First-principles data

Crystal; Case; Method; Remark; Result
hydroxylated m-ZrO2(001) with 7.5 bridging OH groups per nm²; reaction O-H* + Ta(NtBu)(NEt2)3 → O-Ta(NtBu)(NEt2)2* + HNEt2 (first ligand exchange), 1.07 nm² simulation cell; HSE06-D3(BJ)//r2SCAN+rVV10; "r2SCAN+rVV10 missed its lab check on barriers; a lower path may exist; the path ends above the lowest product, and the step's own rise may be far lower"; energetic span of the reaction path, desorption included (largest rise from any state to a later one) 0.77 eV
(01-12) surface of α-AlF3 at its pentacoordinate site; "ligand transfer F* + AlCl(CH3)2 → Cl* + AlF(CH3)2, which hands Cl to a top Al atom (originally bonded to 5 F; already with 1 Cl in place of as many F), in-plane supercell area: 1.92 nm2"; rev-vdW-DF2//r2SCAN+rVV10; "r2SCAN+rVV10 missed its lab check on barriers; a lower path may exist; a more strongly bound state lies off this path; other bonds change too; the ligand ends on another atom; the products lie above the transition state; the saddle covers only part of the step; the saddle may be that of another motion"; effective barrier including desorption, defined as the largest rise from any state to a later state 1.81 eV